DFT results

* fluorinated α-Al2O3(0001) with 10.2 F/nm², ligand transfer F* + GeCl4 → Cl* + GeFCl3, which hands Cl to a top Al atom (originally bonded to 2 O and 2 F), 1.37 nm^2 surface supercell: r2SCAN+rVV10 (remark: the starting site has a lower form) q_Bader(Al, reacting atom) at the TS 2.58 e, q_Bader(F, reacting atom) at the TS -0.83 e, q_Bader(Ge, reacting atom) at the TS 2.04 e, q_Bader(Cl, reacting atom) at the TS -0.71 e